First-principles data

When VMn3Sn2C2 (P3m1) is calculated with DFT (LDA), the net spin moment is 0.74 μB/atom.